{"compound": "PbHg₂SeTe₂", "space_group": "Cm, No. 8", "method": "PET-OMAD-S (machine-learned potential)", "lowest optical phonon at the zone centre (negative if imaginary) [cm⁻¹]": 14.70}
{"compound": "C20H20AsF6O4S12", "space_group": "P-1", "system": "at 1 GPa", "method": "PBEsol+D3(BJ)", "density of states within about 0.4 eV of the Fermi level [states/eV per atom]": 0.069}
{"compound": "HfTiRu₃", "space_group": "P4mm, No. 99", "method": "PET-OMat-S (machine-learned potential)", "lowest optical phonon at the zone centre (negative if imaginary) [cm⁻¹]": 11.65}
{"compound": "MnPtP", "space_group": "P4/nmm, No. 129", "method": "MACE-MPA-0 (machine-learned potential)", "lowest optical phonon at the zone centre (negative if imaginary) [cm⁻¹]": -65.03}
{"compound": "AlB5N5P", "space_group": "P-6m2", "method": "HSE06", "theoretical band gap [eV]": 0.79}
{"compound": "RuN₃O₃I", "space_group": "P6₃mc, No. 186", "method": "r2SCAN+D3(BJ)", "theoretical smallest direct gap [eV]": 1.128}
{"compound": "HfTaGe", "space_group": "I4/mmm, No. 139", "method": "MACE-MPA-0 (machine-learned potential)", "lowest optical phonon at the zone centre (negative if imaginary) [cm⁻¹]": 78.52}
{"compound": "SnSiS2Se2", "space_group": "C2/m", "method": "HSE06+D3(BJ)", "theoretical smallest direct gap [eV]": 1.554}
{"compound": "Fe₈PtNi", "space_group": "P3m1, No. 156", "method": "PET-OMat-S (machine-learned potential)", "volume [Å³/atom]": 11.6}
{"compound": "V2GaS4", "space_group": "I41/amd", "method": "r2SCAN", "volume [Å³/atom]": 18.3}
{"compound": "Sr₁₂Ag₂MgIn", "space_group": "Cmmm, No. 65", "method": "HSE06", "remark": "doubtful: it includes the strain energy of another functional's geometry", "formation energy [eV/atom]": -0.11}
{"compound": "C₁₂H₁₂Br₄CuN₂", "space_group": "P-1, No. 2", "system": "constrained to the C₁₂H₁₂Cl₄CuN₂ lattice", "method": "LDA", "remark": "doubtful: a missing or small moment may come from starting with too little spin, or none", "density of states within about 0.4 eV of the Fermi level [states/eV per atom]": 0.082}
{"compound": "NbMo₂Se₄Te₂", "space_group": "P-6m2, No. 187", "system": "+1.6% strain along the [11-20] axis, no transverse cell relaxation", "method": "rev-vdW-DF2", "magnetic moment [μB/atom]": 0.05}
{"compound": "1T-PdSe₂", "space_group": "P-3m1, No. 164", "system": "[1-100] axis strained uniaxially by +2%", "method": "WC", "density of states within about 0.2 eV of the Fermi level [states/eV per atom]": 0.420, "mean Fermi velocity [10⁵ m/s]": 5.732, "energy relative to the unstrained cell [meV/atom]": 2.260, "uniaxial stress, positive in tension [GPa]": 1.730}
{"compound": "Pd₆Si", "space_group": "P4/mmm, No. 123", "system": "at 2 GPa", "method": "r2SCAN+SOC", "density of states within about 0.2 eV of the Fermi level [states/eV per atom]": 0.486}
{"compound": "CaCu₂O₃", "space_group": "Pmmn, No. 59", "method": "r2SCAN", "longest distance from O to its first shell of neighbours [Å]": 2.039}
{"compound": "V₂CrB₆", "space_group": "P6/mmm, No. 191", "method": "PBEsol", "magnetic moment [μB/atom]": 0.08}
{"compound": "Al₂SiO₅", "space_group": "Cmcm, No. 63", "measured": "Al2SiO5 (sillimanite, Pnma): formation enthalpy -2587.8 kJ/mol (298 K, adjusted within uncertainties for consistency among polymorphs, calorimetry and phase equilibria)", "method": "PBEsol", "formation energy [eV/atom]": -2.93}
{"compound": "CTe₂", "space_group": "Pbcn, No. 60", "system": "at 1.5 GPa", "method": "GLLB-SC", "hole mass (harmonic mean over directions) [m_e]": 0.239}
{"compound": "Rh₂SiAs", "space_group": "Pmc2₁, No. 26", "method": "PBEsol", "formation energy [eV/atom]": -0.72}
{"compound": "HfRhP", "space_group": "Pnma, No. 62", "method": "LDA", "density of states within about 0.4 eV of the Fermi level [states/eV per atom]": 0.229}
{"compound": "Ba₂TlNbO₆", "space_group": "R-3, No. 148", "method": "mTASK", "remark": "doubtful", "hole mass (harmonic mean over directions) [m_e]": 0.647}
{"compound": "Ge₃Bi₂Te₆", "space_group": "R3m, No. 160", "system": "at 6 GPa", "method": "optPBE-vdW", "density of states within about 0.4 eV of the Fermi level [states/eV per atom]": 0.276}
{"compound": "C4H4N8O2", "space_group": "P21/c", "system": "+1.2% uniaxial strain along [001]", "method": "HISS", "theoretical band gap [eV]": 4.05}